Calculated properties

compound	case	functional	remark	result
an isolated pair of neutral Ag and Pb atoms	lowest electronic state found, relative to the separate atoms	scalar-relativistic ωB97M-V	not checked against measurements; lacks spin-orbit coupling, which matters here	E_int at R = 2 Å 2.804 eV; E_int at R = 2.2 Å -0.024 eV; E_int at R = 2.4 Å -1.174 eV
isolated system of one neutral krypton atom and one neutral lead atom	pair energy minus the sum of the isolated-atom energies, lowest state found	scalar-relativistic ωB97M-V	not checked against measurements	E_int at R = 0.8 Å 685.1 eV; E_int at R = 0.9 Å 425.8 eV; E_int at R = 1 Å 270.9 eV
isolated system of one neutral tellurium atom and one neutral mercury atom	pair energy minus the sum of the isolated-atom energies, lowest state found	scalar-relativistic MP2	not checked against measurements	E_int at R = 2.6 Å -0.166 eV
isolated system of one neutral magnesium atom and one neutral arsenic atom	pair energy minus the sum of the isolated-atom energies, lowest state found	scalar-relativistic MP2	not checked against measurements; less sure, as one determinant describes the pair poorly	E_int at R = 0.2 Å 7592.7 eV; E_int at R = 2.2 Å 0.242 eV
isolated system of one neutral germanium atom and one neutral strontium atom	pair energy minus the sum of the isolated-atom energies, lowest state found	scalar-relativistic PBE0	not checked against measurements	E_int at R = 2.2 Å 0.929 eV; E_int at R = 2.4 Å -0.379 eV; E_int at R = 2.6 Å -1.179 eV
an isolated pair of neutral Kr and Tc atoms	lowest electronic state found, relative to the separate atoms	scalar-relativistic LDA	not checked against measurements	E_int at R = 0.7 Å 745.6 eV; E_int at R = 0.8 Å 466.0 eV; E_int at R = 0.9 Å 296.2 eV; E_int at R = 1 Å 188.6 eV; E_int at R = 1.1 Å 120.7 eV; E_int at R = 1.2 Å 78.04 eV
an isolated pair of neutral Tc and Ir atoms	lowest electronic state found, relative to the separate atoms	scalar-relativistic PBE0	not checked against measurements	E_int at R = 0.35 Å 10990.1 eV; E_int at R = 0.4 Å 7536.1 eV; E_int at R = 0.45 Å 5237.7 eV; E_int at R = 0.5 Å 3705.7 eV; E_int at R = 0.6 Å 1999.9 eV; E_int at R = 0.7 Å 1149.7 eV
isolated system of one neutral bromine atom and one neutral thallium atom	pair energy minus the sum of the isolated-atom energies, lowest state found	scalar-relativistic CCSD(T)	not checked against measurements	E_int at R = 0.5 Å 3370.5 eV; E_int at R = 0.6 Å 1809.8 eV; E_int at R = 0.7 Å 1054.4 eV; E_int at R = 0.8 Å 641.1 eV; E_int at R = 0.9 Å 395.0 eV; E_int at R = 1 Å 246.4 eV
isolated system of one neutral argon atom and one neutral gallium atom	pair energy minus the sum of the isolated-atom energies, lowest state found	scalar-relativistic CCSD(T)	not checked against measurements	E_int at R = 1.5 Å 13.40 eV; E_int at R = 1.6 Å 9.305 eV; E_int at R = 1.8 Å 4.645 eV; E_int at R = 2 Å 2.409 eV; E_int at R = 2.2 Å 1.270 eV; E_int at R = 2.4 Å 0.662 eV
isolated system of one neutral oxygen atom and one neutral indium atom	pair energy minus the sum of the isolated-atom energies, lowest state found	scalar-relativistic CCSD(T)	not checked against measurements	E_int at R = 1.1 Å 36.54 eV; E_int at R = 1.2 Å 20.83 eV; E_int at R = 1.3 Å 10.73 eV; E_int at R = 1.4 Å 4.411 eV; E_int at R = 1.5 Å 0.599 eV; E_int at R = 1.6 Å -1.591 eV
an isolated pair of neutral H atoms	lowest electronic state found, relative to the separate atoms	scalar-relativistic ωB97M-V	not checked against measurements	E_int at R = 0.05 Å 236.8 eV; E_int at R = 0.07 Å 155.1 eV; E_int at R = 0.1 Å 94.59 eV; E_int at R = 0.125 Å 66.88 eV; E_int at R = 0.15 Å 48.85 eV; E_int at R = 0.2 Å 27.28 eV
isolated system of one neutral carbon atom and one neutral tin atom	pair energy minus the sum of the isolated-atom energies, lowest state found	scalar-relativistic Hartree-Fock	not checked against measurements	E_int at R = 1.6 Å 2.067 eV; E_int at R = 1.8 Å -0.779 eV
an isolated pair of neutral V and Hf atoms	lowest electronic state found, relative to the separate atoms	scalar-relativistic Hartree-Fock	not checked against measurements; lacks spin-orbit coupling, which matters here	E_int at R = 1 Å 132.9 eV; E_int at R = 1.1 Å 83.90 eV; E_int at R = 1.2 Å 53.72 eV; E_int at R = 1.3 Å 34.74 eV; E_int at R = 1.4 Å 22.49 eV; E_int at R = 1.5 Å 14.97 eV
isolated system of one neutral aluminum atom and one neutral cadmium atom	pair energy minus the sum of the isolated-atom energies, lowest state found	scalar-relativistic MP2	not checked against measurements	E_int at R = 1.1 Å 66.74 eV; E_int at R = 1.2 Å 43.47 eV; E_int at R = 1.3 Å 29.02 eV; E_int at R = 1.4 Å 19.79 eV; E_int at R = 1.5 Å 13.67 eV; E_int at R = 1.6 Å 9.499 eV
isolated system of one neutral nitrogen atom and one neutral rubidium atom	pair energy minus the sum of the isolated-atom energies, lowest state found	scalar-relativistic ωB97M-V	not checked against measurements	E_int at R = 1.6 Å 2.535 eV; E_int at R = 1.8 Å 1.111 eV; E_int at R = 2 Å -0.224 eV; E_int at R = 2.2 Å -0.925 eV
isolated system of one neutral antimony atom and one neutral xenon atom	pair energy minus the sum of the isolated-atom energies, lowest state found	scalar-relativistic LDA	not checked against measurements	E_int at R = 3.75 Å -0.066 eV; E_int at R = 4 Å -0.069 eV
an isolated pair of neutral Sn and Hf atoms	lowest electronic state found, relative to the separate atoms	scalar-relativistic MP2	not checked against measurements; lacks spin-orbit coupling, which matters here	E_int at R = 1.1 Å 175.7 eV; E_int at R = 1.2 Å 115.9 eV; E_int at R = 1.3 Å 76.73 eV; E_int at R = 1.4 Å 50.60 eV; E_int at R = 1.5 Å 33.04 eV; E_int at R = 1.6 Å 21.22 eV
isolated system of one neutral sodium atom and one neutral arsenic atom	pair energy minus the sum of the isolated-atom energies, lowest state found	scalar-relativistic Hartree-Fock	not checked against measurements	E_int at R = 1.8 Å 4.380 eV; E_int at R = 2 Å 2.209 eV; E_int at R = 2.2 Å 0.849 eV; E_int at R = 2.4 Å 0.115 eV
homonuclear pair of neutral titanium atoms in isolation	pair energy minus the sum of the isolated-atom energies, lowest state found	scalar-relativistic CCSD(T)	not checked against measurements	E_int at R = 1.2 Å 24.04 eV; E_int at R = 1.3 Å 13.59 eV; E_int at R = 1.4 Å 7.108 eV; E_int at R = 1.6 Å 0.931 eV; E_int at R = 1.8 Å -0.851 eV
isolated system of one neutral beryllium atom and one neutral platinum atom	pair energy minus the sum of the isolated-atom energies, lowest state found	scalar-relativistic r2SCAN	not checked against measurements; lacks spin-orbit coupling, which matters here	E_int at R = 0.7 Å 165.1 eV; E_int at R = 0.8 Å 99.07 eV; E_int at R = 0.9 Å 59.89 eV; E_int at R = 1 Å 35.35 eV; E_int at R = 1.1 Å 20.13 eV; E_int at R = 1.2 Å 10.68 eV
isolated system of one neutral neon atom and one neutral strontium atom	pair energy minus the sum of the isolated-atom energies, lowest state found	scalar-relativistic LDA	not checked against measurements	E_int at R = 1.1 Å 45.45 eV; E_int at R = 1.2 Å 31.07 eV; E_int at R = 1.3 Å 21.15 eV; E_int at R = 1.4 Å 14.23 eV; E_int at R = 1.5 Å 9.455 eV; E_int at R = 1.6 Å 6.213 eV
isolated system of one neutral oxygen atom and one neutral lutetium atom	pair energy minus the sum of the isolated-atom energies, lowest state found	scalar-relativistic PBE0	not checked against measurements	E_int at R = 1.1 Å 23.13 eV; E_int at R = 1.2 Å 11.06 eV; E_int at R = 1.3 Å 3.406 eV; E_int at R = 1.4 Å -1.441 eV; E_int at R = 1.5 Å -4.378 eV
isolated system of one neutral chlorine atom and one neutral mercury atom	pair energy minus the sum of the isolated-atom energies, lowest state found	scalar-relativistic ωB97M-V	not checked against measurements	E_int at R = 0.7 Å 644.7 eV; E_int at R = 0.8 Å 387.8 eV; E_int at R = 0.9 Å 237.8 eV; E_int at R = 1 Å 149.8 eV; E_int at R = 1.1 Å 96.66 eV; E_int at R = 1.2 Å 63.20 eV
isolated system of one neutral argon atom and one neutral technetium atom	pair energy minus the sum of the isolated-atom energies, lowest state found	scalar-relativistic MP2	not checked against measurements	E_int at R = 2.2 Å 1.482 eV; E_int at R = 2.4 Å 0.883 eV; E_int at R = 2.6 Å 0.557 eV; E_int at R = 2.8 Å 0.350 eV; E_int at R = 3 Å 0.212 eV
isolated system of one neutral argon atom and one neutral calcium atom	pair energy minus the sum of the isolated-atom energies, lowest state found	scalar-relativistic ωB97M-V	not checked against measurements	E_int at R = 3 Å 0.260 eV; E_int at R = 3.25 Å 0.152 eV; E_int at R = 3.5 Å 0.081 eV; E_int at R = 3.75 Å 0.036 eV; E_int at R = 4 Å 0.010 eV
an isolated pair of neutral K and Co atoms	lowest electronic state found, relative to the separate atoms	scalar-relativistic LDA	not checked against measurements	E_int at R = 1.1 Å 35.48 eV; E_int at R = 1.2 Å 21.16 eV; E_int at R = 1.3 Å 12.09 eV; E_int at R = 1.4 Å 6.494 eV; E_int at R = 1.5 Å 3.202 eV; E_int at R = 1.6 Å 1.385 eV
isolated system of one neutral sulfur atom and one neutral tin atom	pair energy minus the sum of the isolated-atom energies, lowest state found	scalar-relativistic PBE0	not checked against measurements	E_int at R = 2 Å -4.313 eV
isolated system of one neutral yttrium atom and one neutral platinum atom	pair energy minus the sum of the isolated-atom energies, lowest state found	scalar-relativistic MP2	not checked against measurements; lacks spin-orbit coupling, which matters here	E_int at R = 1.1 Å 145.3 eV; E_int at R = 1.2 Å 88.88 eV; E_int at R = 1.3 Å 53.72 eV; E_int at R = 1.4 Å 31.30 eV; E_int at R = 1.5 Å 16.99 eV; E_int at R = 1.6 Å 7.854 eV
homonuclear pair of neutral argon atoms in isolation	pair energy minus the sum of the isolated-atom energies, lowest state found	scalar-relativistic ωB97M-V	the same calculation in r2SCAN missed its lab check on noble gases' repulsion below 80 eV	E_int at R = 0.15 Å 11302.6 eV; E_int at R = 0.2 Å 6498.3 eV; E_int at R = 0.25 Å 4149.4 eV; E_int at R = 0.3 Å 2862.1 eV; E_int at R = 0.35 Å 1977.8 eV; E_int at R = 0.4 Å 1406.4 eV
isolated system of one neutral copper atom and one neutral strontium atom	pair energy minus the sum of the isolated-atom energies, lowest state found	scalar-relativistic ωB97M-V	not checked against measurements	E_int at R = 2 Å 1.309 eV; E_int at R = 2.2 Å 0.033 eV; E_int at R = 2.4 Å -0.663 eV
isolated system of one neutral cobalt atom and one neutral indium atom	pair energy minus the sum of the isolated-atom energies, lowest state found	scalar-relativistic r2SCAN	not checked against measurements; r2SCAN's free Co atom has a configuration that isn't the lowest in CCSD(T)	E_int at R = 1 Å 150.8 eV; E_int at R = 1.1 Å 97.21 eV; E_int at R = 1.2 Å 62.39 eV; E_int at R = 1.3 Å 39.62 eV; E_int at R = 1.4 Å 25.19 eV; E_int at R = 1.5 Å 15.93 eV
isolated system of one neutral scandium atom and one neutral cesium atom	pair energy minus the sum of the isolated-atom energies, lowest state found	scalar-relativistic r2SCAN	not checked against measurements	E_int at R = 0.25 Å 11583.4 eV; E_int at R = 0.3 Å 7455.6 eV; E_int at R = 0.35 Å 5038.8 eV; E_int at R = 0.4 Å 3552.8 eV; E_int at R = 0.45 Å 2593.0 eV; E_int at R = 0.5 Å 1923.2 eV